Calculated properties

HSE06 hybrid DFT run on diamond cubic silicon, complex of the Si self-interstitial and Bi on a lattice site (Si_i–Bi_Si), charge 0, spin 1/2, about Cs symmetry, nucleus: Si with 4 Si at 2.32 to 2.37 Å, 5.11 Å from the atom with the most spin, mean of 2 alike (remark: the isotropic part lacks core polarization) finished: isotropic ²⁹Si hyperfine coupling a = -43.2 MHz, axial ²⁹Si hyperfine coupling b (A∥ = a + 2b) = -3.03 MHz
DD-PBE0 on HSE06 geometries run on 3C-SiC in F-43m, W on Si's site, 3C polytype, charge 0, spin 1, about Td symmetry, nucleus: Si with 4 C at 1.89 Å, 4.36 Å from the atom with the most spin, mean of 6 alike (remark: the isotropic part lacks core polarization) finished: isotropic ²⁹Si hyperfine coupling a = -1.20 MHz, axial ²⁹Si hyperfine coupling b (A∥ = a + 2b) = -0.17 MHz